CaMgLaAg (P4mm), (110) surface, 8.0 Å film
functional: GGA-PBEsol
work function φ: 3.12 eV